First-principles data

We ran ωB97M-V/C-PCM//B3LYP-D4 on the aqueous-phase reaction of F⁻ with Si(SiH3)2(OH)-SiH3 (Si cluster model) that breaks the Si-Si bond (no further explicit waters, etchant at 1 mol/L, associative path) (remark: this method missed its lab check; with so few waters the separated reactants lie too high, so the etchant seems too reactive) and found that its largest free energy barrier at 25 °C measured from the reactants or any preceding minimum is 26.9 kJ/mol and its log10 of the reaction rate per bond in 1/s from the Eyring equation at 25 °C with 1 M etchant is 8.1.